Calculated properties

## carbon in Fd-3m, cubic, Be_C–Be_C pair, charge 0, spin 1, about C3v symmetry, nucleus: C with 4 C at 1.52 to 1.55 Å, 1.52 Å from the atom with the most spin, mean of 6 alike
r2SCAN on HSE06 geometries results
remark: in a test radical the isotropic part was over 25% off the all-electron value
carbon-13 contact hyperfine coupling: -1.80 MHz
¹³C anisotropic hyperfine parameter b (A∥ = a + 2b): 1.61 MHz

## 4H-silicon carbide in P63mc, hexagonal, As_Si–Be_Si pair, 4H polytype, charge 0, spin 1/2, on the hexagonal site of Si and the quasi-cubic site of Si, about C1 symmetry, nucleus: C with 1 Be at 1.82 Å and 3 Si at 1.84 to 1.86 Å, 3.2 Å from the atom with the most spin
DFT-HSE06 results
carbon-13 contact hyperfine coupling: 11.0 MHz
¹³C anisotropic hyperfine parameter b (A∥ = a + 2b): 5.96 MHz
N↑ − N↓ in the atom's Voronoi cell: 0.053 electrons
integrated s spin density inside the atomic PAW sphere: 0.003 electrons
integrated p spin density inside the atomic PAW sphere: 0.032 electrons